Calculated properties

## tetragonal Co2Ni2Pt5 [P4/mmm]
r2SCAN meta-GGA results
maximum on-site magnetic moment: 2.23 μB
saturation magnetic polarisation J_s: 0.76 T
abs(P(E_F)): 51 %
min(E_non-FM) − E_FM: 35 meV per magnetic atom

## monoclinic TlCoFe2Te3 [P21/m]
r2SCAN meta-GGA results
maximum on-site magnetic moment: 2.87 μB
saturation magnetic polarisation J_s: 0.50 T
abs(P(E_F)): 66 %
min(E_non-FM) − E_FM: 10 meV per magnetic atom

## FeCo4 [I4/m]
r2SCAN meta-GGA results
maximum on-site magnetic moment: 2.99 μB
saturation magnetic polarisation J_s: 2.20 T
abs(P(E_F)): 64 %
min(E_non-FM) − E_FM: 318 meV per magnetic atom
experiment: Fe0.2Co0.8 (alloy): saturation moment per atom 1.95 μB

## rhombohedral Sc3Zr6C8 [R-3]
r2SCAN meta-GGA results
remark: the magnetic order is undecided
maximum on-site magnetic moment: 0.03 μB
saturation magnetic polarisation J_s: 0.05 T
abs(P(E_F)): 63 %

## Ti16O31 [C2/m]
r2SCAN meta-GGA results
remark: the magnetic order is undecided
maximum on-site magnetic moment: 0.30 μB
saturation magnetic polarisation J_s: 0.02 T
abs(P(E_F)): 17 %
min(E_non-FM) − E_FM: -1 meV per magnetic atom

## Lu2YC [P3m1]
r2SCAN+D4 results
remark: the magnetic order is undecided
maximum on-site magnetic moment: 0.42 μB
saturation magnetic polarisation J_s: 0.00 T
abs(P(E_F)): 15 %
min(E_non-FM) − E_FM: -3 meV per magnetic atom

## monoclinic V3Ni10Ga [C2/m]
r2SCAN meta-GGA results
remark: the magnetic order is undecided
maximum on-site magnetic moment: 0.47 μB
saturation magnetic polarisation J_s: 0.00 T
abs(P(E_F)): 0.00 %

## tetragonal LaTa2W2O11Cl2 [I4/mmm]
r2SCAN+D4 results
remark: the magnetic order is undecided
maximum on-site magnetic moment: 0.13 μB
saturation magnetic polarisation J_s: 0.03 T
abs(P(E_F)): 78 %

## trigonal K2Ni2Si2O7 [P-31m]
r2SCANh results
maximum on-site magnetic moment: 1.73 μB
saturation magnetic polarisation J_s: 0.00 T
min(E_non-FM) − E_FM: -3 meV per magnetic atom

## MnSn2V8WO28 [P-1]
r2SCAN meta-GGA results
maximum on-site magnetic moment: 3.95 μB
saturation magnetic polarisation J_s: 0.00 T
min(E_non-FM) − E_FM: -1 meV per magnetic atom

## VMoO2 [Pc]
r2SCAN+U results
maximum on-site magnetic moment: 2.03 μB
saturation magnetic polarisation J_s: 0.00 T
min(E_non-FM) − E_FM: -341 meV per magnetic atom

## tetragonal MgTi5Al4 [P4/m]
r2SCAN meta-GGA results
maximum on-site magnetic moment: 0.84 μB
saturation magnetic polarisation J_s: 0.00 T
abs(P(E_F)): 0.00 %
min(E_non-FM) − E_FM: -8 meV per magnetic atom